With GGA-PBE, we obtain for GeHf5N8 (space group Pm) a static dielectric constant of 14.9. With GGA-PBEsol, we obtain for GeTiO4 (space group Cmmm) (lattice fixed to that of GeSiO4) a static dielectric constant of 27.5. With GGA-PBEsol, we obtain for Cd3ZnS2Se2 (space group Cmm2) (remark: doubtful) a static dielectric constant of 10.8. Calculations on fluorite-type strontium chloride (space group Fm-3m) ([110]–[001] shear strain: +1.5%) with GGA-PBE yield a static dielectric constant of 8.4. As measured, unstrained SrCl2 (Fm-3m) has a static permittivity of 9.19 (298 K). With r²SCAN, we obtain for otavite (CdCO3) (space group R-3c) (-3.6% biaxial strain in the (10-10) plane) a static dielectric constant of 11.0. With r²SCAN, we obtain for HfTiO4 (space group P21/m) a static dielectric constant of 10.2. Experiment gives HfTiO4 (Pbcn) a static permittivity of 33.3 (ceramic, quenched (high) form). Calculations on wurtzite aluminum arsenide (uniaxial ε_[1-100] = +1.5%, ε⊥ = 0) with LDA yield a static dielectric constant of 11.6. When unstrained AlAs (zincblende, F-43m) is measured, the static permittivity is 10.06. Calculations on LuAlO3 (LuAP) (space group R3c) ((0001)-plane biaxial strain: +1.6%, cell clamped out of plane) with GGA-PBEsol yield a static dielectric constant of 20.3. In the lab, LuAlO3 (hexagonal) shows a static permittivity of 10 (film, accumulation capacitance). With r²SCAN, we obtain for La2Si2O7 (lanthanum disilicate) (space group P2_1/m) (ε_biax = +1% in the (001) plane) a static dielectric constant of 11.1. Calculations on ScGaN2 (space group P3m1) with GGA-PBEsol yield a static dielectric constant of 12.9. With GGA-PBEsol, we obtain for ScCdInO4 (space group R3m) (remark: doubtful) a static dielectric constant of 13.0. Calculations on KSrCO3F (space group P-6m2) (+1.5% [0001] uniaxial strain) with GGA-PBE yield a static dielectric constant of 11.5.